DFT results

We ran HSE06 on r2SCAN geometries on an O atom (bonded to 2 In and 1 Ga; 2.53 Å from the defect) at an O vacancy holding one H (charge -1; as H on metal; the missing O was bonded to 2 In and 1 Ga; nearest metals In at 1.4 Å, In at 2.1 Å, Ga at 2.7 Å, Ga at 3.2 Å and Zn at 3.2 Å) in underdense amorphous InGaZnO$_{4}$ of density 5.53 g/cm³ (remark: such values missed their lab check; a learned potential made the glass; it may ionize in a larger cell; metals trap two of the electrons, and in HSE06 such forms are almost never as stable as charge +1) and found that its C_Q(¹⁷O) is 6.12 MHz.